Crystal  Space group  Theory  Bulk modulus [GPa]
trirutile Fe2TeO6  -  r2SCAN+U  203
Al6Cu3Ni  P3m1  r²SCAN  125
Mg4Sb2O9  P-3c1  r²SCAN  156
Cu2Al3  P-3m1  r²SCAN  118
Al2Ni9Cr  P4/mmm  r²SCAN  201
DyWO4Br  P-1  r²SCAN  54
InMgLa2N  P4/mmm  r²SCAN  71
Cs2HgSe2  Pbam  r2SCAN+rVV10  16
SnGa3Pt2Sc2  Cm  r²SCAN  126
Heusler InPd2Lu  Fm-3m  r²SCAN  124
La8P3Se5  R-3m  r2SCAN+rVV10  76
Ba3Ag2Sn2  C2/m  r²SCAN  31
Co2RuAl3  P4/mmm  r²SCAN  184
FeHfSi  Pnma  r²SCAN  166
RhRu2V  P4/mmm  r²SCAN  295
C8H24Cl2N4  P21/c  r2SCAN+rVV10  12